Simulation summary

Crystal	Space group	System	Theory	Remark	Change in volume when sheared to 14% strain [%]	Change in volume when sheared to 17.5% strain [%]	Change in volume when sheared to 21% strain [%]	Change in volume when sheared to 24.5% strain [%]	Change in volume when sheared to 26.4% strain [%]	Change in volume when sheared to 28% strain [%]
Ru	Fm3̄m, #225	fully relaxed (110)[11̄0] shear deformation	r2SCAN meta-GGA	past the first instability in r2SCAN	0.7	1.1	1.5	2.1	2.3	2.6